First-principles data

Q: What does r2SCANh give for ZrCa11C24 [C2/m, No. 12]?
A: The density is 2.41 g/cm³.